Simulation summary

ZrTi₃Se₈ in Cm was studied in PBEsol, where its bulk modulus equals 70 GPa.